{"compound": "Si(111) capped by a monolayer of H, one on each topmost Si", "system": "etch step (*Si)GeCl3 + H(g) → *Si• + GeHCl3(g) (H• breaking the last Ge-Si back bond, from the Ge side), 1.15 nm² cell", "method": "RPBE//r2SCAN+rVV10", "remark": "r2SCAN+rVV10 missed its lab check on barriers; its electronic state is in doubt; semilocal DFT tends to lower or remove radicals' barriers; the saddle covers only a later part of the step; the saddle covers only part of the step", "reverse barrier (from the adsorbed products) [eV]": 0.98}
{"compound": "regular network Zn-O bond near the interface of a-InGaZn4O7 with an a-Al2O3 overlayer", "system": "0.1 Å into the amorphous InGaZn4O7 from interface 2, total charge 0, reaction: Zn-O + H2O → Zn-OH + H-O", "method": "r2SCAN+rVV10", "remark": "one path at one site in one model; the bonds that change differ from those named; an end point may not be fully relaxed; more than one step, with one saddle converged; the path dips below its end; not checked against measurements", "reverse barrier [eV]": 0.82}
{"compound": "β-Si3N4(0001) with mixed NH2 (6.0 per nm²) and NH (6.0 per nm²) termination", "system": "reaction N-MoCl4* + NH3 → N-MoCl3(NH2)* + HCl (co-reactant's ligand exchange; following N-H* + MoCl5 → N-MoCl4* + HCl; the grafted Mo is bonded to one N of the surface; one surface proton has also moved), 1.50 nm² cell", "method": "HSE06-D3(BJ)//r2SCAN+rVV10", "remark": "r2SCAN+rVV10 missed its lab check on barriers; other bonds change too", "reverse barrier (from the adsorbed products) [eV]": 0.53, "overall barrier (largest rise from any state to a later one, desorption included) [eV]": 1.55}
{"compound": "Si dangling bond back-bonded to three O atoms near the Si(001)/SiO2 interface, model 3", "system": "3.6 Å into the amorphous SiO2 from interface 2, total charge 0, reaction: Si• + NH3 → Si-NH2 + H", "method": "RPBE", "remark": "one path at one site in one model; the bonds that change differ from those named; the products have a lower arrangement; not checked against measurements", "reverse barrier [eV]": 0.17}
{"compound": "hydroxylated (101) face of α-cristobalite (SiO2) bearing 4.9 Q³ silanols per nm²", "system": "etch step (*O)3Sn(OH) + HCl(g) → (*O)3SnCl + H2O(g) (HCl replacing OH; Sn in place of the reacting Si atom), 1.63 nm² cell", "method": "r2SCAN+rVV10", "remark": "this method missed its lab check on barriers; a higher saddle may lie on the way; the saddle covers only a later part of the step; the saddle covers only part of the step", "reverse barrier (from the adsorbed products) [eV]": 0.21}
{"compound": "As dangling bond backed by one As atom, one Ga atom and one In atom near the Al2O3 interface with the As-terminated (001) face of In0.5Ga0.5As", "system": "1.4 Å into the In0.5Ga0.5As from interface 2, the lower As-terminated (001) face of In0.5Ga0.5As against Al2O3, total charge 0, reaction: among the atoms of As• + H2O, a step that breaks O-H and forms As-H", "method": "DFT-r2SCAN", "remark": "one path at one site in one model; a more direct path may be much lower; not checked against measurements", "reverse barrier [eV]": 0.32}
{"compound": "Ge(110), with one H on each top Ge atom", "system": "etch step (*Ge)(*GeH)2GeH + HCl(g) → (*Ge)(*GeH)2GeCl + H2(g) (HCl replacing H), 1.36 nm² cell", "method": "HSE06-D3(BJ)//r2SCAN+rVV10 with a CCSD(T) cluster correction", "remark": "r2SCAN+rVV10 missed its lab check on barriers; a state may be no true minimum", "reverse barrier (from the adsorbed products) [eV]": 2.20}
{"compound": "near-interface dangling-bond defect on a Si atom bonded to three other Si atoms, in HfO2/SiO2 on (001) silicon", "system": "0.6 Å into the Si from interface 4, the lower (001) face of Si against SiO2, total charge 0, reaction: Si-H + H2O → Si-OH + H2", "method": "HISS", "remark": "one path at one site in one model; an end point may not be fully relaxed; more than one step, with one saddle converged; the products have a lower arrangement; not checked against measurements", "reverse barrier [eV]": 1.90}
{"compound": "(100)-oriented Si0.5Ge0.5 with a 2×1 surface whose dimer atoms each carry one H", "system": "etch step (*Si)GeH3 + *Si-H → *Si + *Si + GeH4(g) (GeH4 leaving, with a neighbour's H; once the site has reacted with 2 H2), at the Ge that starts bonded to H at 1.53, H at 1.53, H at 1.54 and Si at 2.39 Å, whose 2.39 Å bond breaks, 1.22 nm² cell", "method": "rev-vdW-DF2//r2SCAN+rVV10", "remark": "r2SCAN+rVV10 missed its lab check on barriers; may include the relief of strain in an etched pit; one random arrangement of the alloy", "reverse barrier (from the adsorbed products) [eV]": 0.66}
{"compound": "otherwise clean Si(001)-2×1 with one P atom at the nearest like top-layer site not bonded to the site", "system": "reaction SiH2Cl* → SiH2* + Cl* (decomposition of an adsorbed fragment; the group's Cl moves to a surface Si atom that is three or more bonds from its site, and its Si atom bonds to a surface Si atom that is two bonds from its site) at the two atoms of one dimer (Si-SiH2Cl and Si-Cl), 2.36 nm² cell", "method": "rev-vdW-DF2//r2SCAN+rVV10", "remark": "r2SCAN+rVV10 missed its lab check on barriers; a state with two lone dangling bonds may have a lower, spin-polarized form; its electronic state is in doubt", "reverse barrier [eV]": 0.89}
{"compound": "a Si dangling bond (backed by three Si) near the interface of HfO2 on Si(001)", "system": "0.6 Å into the Si from interface 1, the upper (001) face of Si against HfO2, total charge 0, reaction: among the atoms of Si• + HF, a step that breaks Si-Si, Hf-F and O-H and forms Si-F, Si-H and O-Hf", "method": "RPBE", "remark": "one path at one site in one model; a more direct path may be much lower; an end point may not be fully relaxed; more than one step, with one saddle converged; the path dips below its end; not checked against measurements", "reverse barrier [eV]": 1.37}
{"compound": "an In dangling bond (backed by two As and one O) near the interface of Al2O3 on In-terminated InAs(001)", "system": "0.7 Å into the InAs from interface 2, the lower cation-terminated (001) face of InAs against Al2O3, total charge 0, reaction: In• + H2 → In-H + H", "method": "LC-ωPBE", "remark": "one path at one site in one model; the released atom ends up bonded, not free; not checked against measurements", "reverse barrier [eV]": 0.11}
{"compound": "Ir(111) with 1.0×10¹⁴ cm⁻² Br adsorbed on the terrace", "system": "etch step *IrBr2 + *Br → IrBr3(g) (the Ir is an adatom, and takes Br from the terrace), 1.02 nm² cell", "method": "RPBE//r2SCAN+rVV10", "remark": "not checked against measurements; a higher saddle may lie on the way; the product is barely a minimum", "reverse barrier (from the adsorbed products) [eV]": 0.01}
{"compound": "slab of GaN(10-10) with one OH adsorbed at each top-layer Ga site and one H at each top-layer N site", "system": "etch step *Ga + *OH + HF(g) + HF(g) → *Ga-F + HF(g) + H2O(g) (HF turning OH into H2O, with a second HF as the proton's relay), 0.99 nm² cell", "method": "RPBE//r2SCAN+rVV10", "remark": "not checked against measurements; a higher saddle may lie on the way; the saddle covers only a later part of the step; the saddle covers only part of the step", "reverse barrier (from the adsorbed products) [eV]": 0.05}
{"compound": "a Si dangling bond (backed by two O and one Si) near the interface of SiO2 on Si0.75Ge0.25(110) strained to Si", "system": "1.4 Å into the amorphous SiO2 from interface 1, total charge -1, reaction: Si-H + H in a bond of the channel → bare Si + H2", "method": "DFT-r2SCAN", "remark": "one path at one site in one model; the bonds that change differ from those named; the products have a lower arrangement; the same calculation in HSE06 missed its lab check", "reverse barrier [eV]": 0.63, "reaction energy (final less initial state) [eV]": 1.45}
{"compound": "regular network Hf-O bond near the interface of a-InGa3Zn2O8 with an a-HfO2 overlayer", "system": "3.0 Å into the amorphous HfO2 from interface 1, total charge 0, reaction: Hf-O + H2O → Hf-OH + H-O", "method": "HISS", "remark": "one path at one site in one model; a route with other bond changes is lower; an end point may not be fully relaxed; may include a change elsewhere in the stack; the products have a lower arrangement; not checked against measurements", "reverse barrier [eV]": 0.70}
{"compound": "an O vacancy near the interface of orthorhombic Hf0.5Zr0.5O2(100) on amorphous SiO2", "system": "1.8 Å into the amorphous SiO2 from interface 1, total charge 0, reaction: Si-Si + H2 → Si-H + H-Si", "method": "DFT-r2SCAN", "remark": "one path at one site in one model; the products have a lower arrangement; not checked against measurements", "reverse barrier [eV]": 2.01, "reaction energy (final less initial state) [eV]": 0.33}
{"compound": "near-interface N dangling bond back-bonded to two Al and one Ga for Si3N4 on polar Al0.25Ga0.75N faces", "system": "0.8 Å into the Al0.25Ga0.75N from interface 2, the N face, (000-1), of Al0.25Ga0.75N against Si3N4, total charge 0, reaction: N-H + H′2 → N-H′ + HH′", "method": "DFT-r2SCAN", "remark": "one path at one site in one model; an end point may not be fully relaxed; more than one step, with one saddle converged; the path dips below its end; not checked against measurements", "reverse barrier [eV]": 0.86}